PBEsol+D3 run on cubic CsTlCl3 (Fm-3m), +3% uniaxial strain along [111], other dimensions held finished: electron effective mass = 0.20 m_e